Si(110) with a single fluorine atom chemisorbed on each first-layer silicon atom, etch step (*Si)(*SiF)2SiF + HF(g) → (*Si)(*SiF)SiF2 + *SiHF (HF breaking the Si-Si chain bond), simulation cell of 1.25 nm² / transition-state theory on rev-vdW-DF2//r2SCAN+rVV10 (remark: r2SCAN+rVV10 missed its lab check on barriers) / log10 of the rate of crossing the barrier in s⁻¹ (from the gas at 1 Torr, per free site, 25 °C): -23.3 / log10 of the rate of crossing the barrier in s⁻¹ (from the gas at 1 Torr, per free site, 250 °C): -12.0 / log10 of the rate of crossing the barrier in s⁻¹ (from the gas at 1 Torr, per free site, 600 °C): -5.9 / log10 of the rate constant of crossing the barrier in s⁻¹ (from the adsorbed state, 25 °C): -17.4 / log10 of the rate constant of crossing the barrier in s⁻¹ (from the adsorbed state, 250 °C): -5.0
amorphous In-Ga-O with In:Ga = 1:2, O atom (bonded to 1 In and 3 Ga; 3.66 Å from the defect) at interstitial H (charge +1; as a hydroxyl; nearest metals Ga at 2.5 Å, Ga at 2.6 Å, In at 2.7 Å, Ga at 2.7 Å and In at 2.9 Å) / LAK on r2SCAN geometries (remark: such values missed their lab check; a learned potential made the glass; includes a lasting rearrangement of the glass) / quadrupole coupling C_Q of ¹⁷O: 3.75 MHz
bare Cu(111) slab, reaction Ru(tmm)(CO)3 → Ru(tmm)(CO)2* + CO* (Ru(tmm)(CO)3 = tricarbonyl(trimethylenemethane)ruthenium) at a full inhibitor layer of pivalic acid (bound by tBuCOOH → C5H9O2* + ½ H2; 3.4 per nm²), A = 1.48 nm² per cell / r2SCAN+rVV10 (remark: an unconfirmed saddle; the inhibitors move aside, over an unknown barrier) / Bader charge of the reacting Ru atom at the transition state: 0.63 e / Bader charge of the reacting C atom at the transition state: 0.76 e
α-quartz SiO2 in P3221, interstitial N / DD-RSH-CAM (remark: a lower state may be missing; the carriers may be the host's own; a charge may not be stable; the host's gap may be too wide; this method missed its lab check) / transition level above valence band (+3/+2): 1.95 eV / transition level below conduction band (+3/+2): 8.97 eV
titanium(III) nitride (TiN) in Fm$\bar{3}$m, freestanding (111) thin film (t = 0.61 nm), thickness 5 atomic layers, two Ti-terminated surfaces, T = 300 K, I ∥ [1$\bar{2}$1] / r²SCAN (remark: not checked against measurements; magnetic here, unlike the bulk, perhaps spuriously) / ballistic conductance per width: 4.98 G₀/nm / ballistic conductance per cross-sectional area: 0.632 ×10¹⁵ S/m² / ratio to the bulk's ballistic conductance per area: 0.493 / ratio to the bulk's conductivity (at the same constant relaxation time): 0.228 / share of the ballistic conductance in the majority spin channel: 17 %
beta-trisilicon tetranitride in P6$_{3}$/m, carbon–oxygen defect pair (C$_\text{Si}$–O$_\text{i}$), q = -2 / r²SCAN / Bader charge of Si (one atom 3.0 Å from the defect's centre): 3.07 e / Bader charge of N (one atom 3.1 Å from the defect's centre): -2.21 e / Bader charge of Si (one atom 3.2 Å from the defect's centre): 3.08 e / Bader charge of N (one atom 3.3 Å from the defect's centre): -2.31 e / Bader charge of Si (mean over 2 atoms 3.6 Å from the defect's centre): 3.08 e / Bader charge of N (one atom 3.8 Å from the defect's centre): -2.30 e
CH$_{2}$C* → CHC* + H* on Ir(111) precovered with 3.9 I/nm², in-plane cell area 1.03 nm² / r2SCAN+rVV10//rev-vdW-DF2 (remark: not checked against measurements) / reaction energy (each species adsorbed separately): 0.85 eV
2H-molybdenum(IV) selenide in P6$_{3}$/mmc, phosphorus-for-molybdenum substitution / DD-RSH-CAM (remark: a charge may not be stable; this method missed its lab check on levels) / zero phonon line (electron capture at charge 0): 0.91 eV / relaxation energy (electron capture at charge 0): 0.05 eV / emission peak if radiative (electron capture at charge 0): 0.86 eV / emission width at 300 K (electron capture at charge 0): 0.12 eV
wurtzite Al0.75Sc0.25N with Y on 8.33% of the cation sites, (0001) film at -3% biaxial strain, one quasi-random Al32Sc12Y4N48 cell, single domain / r²SCAN (remark: not checked against measurements) / elastic constant C11: 316 GPa / elastic constant C12: 171 GPa / elastic constant C13: 131 GPa / elastic constant C33: 283 GPa / elastic constant C44: 73 GPa
one N atom replacing one O atom in a-In$_{2}$O$_{3}$, O site, originally CN = 4 with r(O–In) = 2.10, 2.18, 2.21, 2.22 Å / DD-PBE0 (remark: a learned potential made the glass; not checked against measurements, and a related check on crystals missed; a single hole may be bound too weakly; one site in one model) / effective correlation energy U: -0.53 eV
antipolar orthorhombic (Pbca) HfO2, clamped to the polar phase's (001) plane at -1% biaxial strain, in its own lowest orientation / LDA (remark: not checked against measurements) / shortest edge of the pseudocubic cell: 4.928 Å / middle edge of the pseudocubic cell: 5.026 Å / longest edge of the pseudocubic cell: 5.131 Å
monoclinic ZrO2 in P21/c, vacancy of O, charge +1, spin 1/2, on the O site with 3 Zr at a mean 2.09 Å, about C1 symmetry / PBEsol on HSE06 geometries / net spin on all the O atoms: 0.33 electrons / net spin on all the Zr atoms: 0.67 electrons
Si(001)-(2×1) with H on the surrounding sites and one Ge atom in the nearest non-bonded equivalent top-layer site, reaction Ge2H6(g) → GeH3* + GeH3* (dissociative adsorption) at the two atoms of one dimer (bare Si and bare Si), A = 2.36 nm² per surface cell / r2SCAN+rVV10 / zero-point correction to the adsorption energy before reaction: 0.01 eV / zero-point correction to the reaction energy (from the separated reactants to the product): 0.04 eV
amorphous In-Ga-O with In:Ga = 1:1, random atom, without defects / LAK ΔSCF on r2SCAN geometries (remark: not checked against measurements; a learned potential made the glass) / core-level O 1s binding-energy shift (relative to its element's mean in the defect-free film, mean over the 3 sites where it's bonded to 3 In): -0.59 eV / core-level O 1s binding-energy shift (relative to its element's mean in the defect-free film, mean over the 5 sites where it's bonded to 3 In and 1 Ga): 0.20 eV / core-level O 1s binding-energy shift (relative to its element's mean in the defect-free film, mean over the 8 sites where it's bonded to 1 In and 2 Ga): 0.24 eV
InF$_{3}$ (01$\bar{1}$2) surface, reaction In(C2H5)2* + F* + Zn(C2H5)2(g) → In(C2H5)3* + ZnF(C2H5)(g) at a top In atom (originally bonded to 6 F), surface area of 1.17 nm² per cell / r2SCAN+rVV10 (remark: not checked against measurements; a ligand is more a radical than an anion; a state may be metastable; electrons also move or pair; its electronic state is in doubt) / reaction energy of the ligand's uptake: 2.18 eV
OSG network (SiCOH) of composition Si$_{30}$C$_{10}$O$_{55}$H$_{30}$ with a third as many CH3 groups as silicon atoms, one HCl molecule, most favorable site in one cell, center to nearest glass atom 2.72 Å before insertion, shortest contact after insertion 1.79 Å for H–O, no thermal motion / r2SCAN+rVV10 (remark: the glass is a bond-switching model) / harmonic wavenumber of the guest with the glass held still (highest mode): 2570 cm-1 / harmonic wavenumber of the guest with the glass held still (2nd highest mode): 540 cm-1 / harmonic wavenumber of the guest with the glass held still (3rd highest mode): 460 cm-1 / harmonic wavenumber of the guest with the glass held still (4th highest mode): 110 cm-1 / harmonic wavenumber of the guest with the glass held still (5th highest mode): 70 cm-1 / harmonic wavenumber of the guest with the glass held still (6th highest mode): 20 cm-1
reaction Co(OH)(g) + e⁻ → Co⁺(g) + OH(g) + 2e⁻ / ωB97M-V//ωB97X-D3(BJ) (remark: not checked against measurements; spin-contaminated) / thermochemical threshold energy at 0 K: 11.01 eV
reaction Mo(CH3C(CH2)(CH3)N)((CH3)3CN)(N(CH3)2)2* → Mo((CH3)3CN)(N(CH3)2)2* + CH3C(CH2)(CH3)N* on Mo(111) / harmonic transition-state theory on RPBE//rev-vdW-DF2 (remark: further bonds break past the saddle) / log10 of the forward rate constant in s⁻¹ (200 °C): 12.3 / log10 of the forward rate constant in s⁻¹ (300 °C): 12.4 / log10 of the forward rate constant in s⁻¹ (400 °C): 12.5 / log10 of the backward rate constant in s⁻¹ (300 °C, per site at unit coverages): -9.9
Sc adatom on free-standing monolayer h-BN / rev-vdW-DF2 (remark: not checked against measurements) / formation energy when neutral (from hcp Sc): 3.56 eV
indium gallium zinc oxide (InGaZnO$_{4}$) in P2/m, osmium-for-gallium substitution, cation-ordered structure, total magnetic moment 2 μB for q = +1 and 3 μB for q = 0 / DD-r2SCAN / mass-weighted displacement ΔQ between the charge states (+1/0): 2.73 amu^½ Å / largest displacement of an atom between the charge states (+1/0): 0.20 Å
M-phase (P21/c) Hf$_{0.5}$Zr$_{0.5}$O$_{2}$ (110) film with 8 layers of metal ions and vacuum on both sides, clean slab, biaxial strain ε = +3%, Hf planes alternating with Zr planes / HSE06 on r2SCAN+rVV10 geometries (remark: not checked against measurements; the k-mesh can miss a band edge) / ionisation energy (mean of both faces): 6.80 eV / electron affinity (mean of both faces): 1.68 eV / calculated band gap (counting any surface states): 5.12 eV
β-gallium sesquioxide, selenium-for-oxygen substitution, Wyckoff position 4i, 3-fold coordinated by Ga, average bond length 1.91 Å / r²SCAN (remark: this charge state isn't settled) / distance from the Se atom to its nearest neighbour, Ga (charge 0): 2.29 Å / displacement of the Se atom from the lattice site (charge 0): 0.52 Å
Cu$_{2}$O(100) with 5.6 bridging OH/nm² (model of native copper oxide), reaction [C6H6N]* + MoCl5 → Cl* + [C6H6N]MoCl4 at a full inhibitor layer of aniline (bound by aniline + OH* → C6H6N* + H2O; 4.2 per nm²), A = 1.43 nm² per cell / r2SCAN+rVV10 (remark: not checked against measurements; a surface atom is drawn up, over an unknown barrier; from a constrained structure, not a true saddle; its electronic state is in doubt; the adsorbed precursor is ionized, so this holds only at about one per cell) / activation barrier (from the adsorbed state): 1.94 eV
elementary step OSiO* → SiO* + O* on the Si-terminated (011) surface of PtSi (axes b < a < c) / harmonic transition-state theory on rev-vdW-DF2 (remark: this method missed its lab check on barriers) / log10 of the forward rate constant in s⁻¹ (200 °C): -4.0 / log10 of the forward rate constant in s⁻¹ (300 °C): -1.1 / log10 of the forward rate constant in s⁻¹ (400 °C): 1.0
an extra K atom in porous organosilicate glass (SiCOH) with two methyl groups to three Si, mean over cells' lowest sites / DD-PBE0 on r2SCAN geometries (remark: not checked against measurements; the glass is a bond-switching model; charge or spin leaves the guest in some cells) / transition level above valence band (+1/0): 8.36 eV
tungstenite (tungsten(IV) sulfide) in P6$_{3}$/mmc, aluminum-for-tungsten substitution / DD-RSH-CAM (remark: a lower state may be missing; this method missed its lab check on levels) / zero phonon line (electron capture at charge 0): 1.27 eV / relaxation energy (electron capture at charge 0): 0.05 eV / emission peak if radiative (electron capture at charge 0): 1.22 eV / emission width at 300 K (electron capture at charge 0): 0.13 eV
a single Mo adatom on Ru(0001) with Ag in a quarter of its top layer / r2SCAN+rVV10 (remark: not checked against measurements; the program warned about an electronic state; the slab's magnetism may be an artefact; the added element's arrangement is assumed) / hopping diffusion barrier in the easiest direction: 2.128 eV
gas-phase reaction GeH2(OMe2) → GeH2 + Me2O / PBE0-D3(BJ) (remark: not checked against measurements) / bond dissociation enthalpy at 298 K: 69.4 kJ/mol / reaction entropy at 298 K and 1 bar: 133 J/(mol K)
platinum (Pt) in Fm$\bar{3}$m, intrinsic-type stacking fault on the (111) plane, ε$_{zz}$ = +3% (z ∥ plane normal), enthalpy at the corresponding fixed σ$_{zz}$ / r²SCAN (remark: rough) / expansion normal to the fault: 0.10 Å
electron-induced loss of a singly charged fluorine cation from gas-phase SnF$_{2}$Cl leaving neutral SnFCl and 2 free electrons / CCSD(T)//ωB97X-D3(BJ) (remark: not checked against measurements) / thermochemical threshold energy at 0 K: 20.06 eV
Mo at the Rh/TiN coincidence phase boundary with (111) planes facing each other and Ti-terminated TiN, area per solute 1.00 nm², supercell with 16:13 surface cells, rotation angle 13.9°, in-plane strains in TiN of -0.4% and -0.4% / PBEsol (remark: the same calculation in r2SCAN missed its lab check; an idealized interface, with no sites tried inside the TiN; the conductor would break within itself first) / Rice-Wang change in the work of separation per solute atom (negative if embrittling) (solute on the Rh fracture surface): -0.45 eV
carborundum (SiC) in P6$_{3}$mc, O_Si at a single Shockley stacking fault (1SSF) of type (4,2) on (0001), 6H polytype, Zhdanov notation read towards the Si face, charge state 0 / r²SCAN / Bader charge of O (on the site nearest the fault plane): -0.85 e / distance from O to its nearest atom (on the site nearest the fault plane): 1.55 Å / Bader charge of O (far from the fault): -0.85 e / distance from O to its nearest atom (far from the fault): 1.548 Å / relaxation volume (far from the fault): 1.1 Å³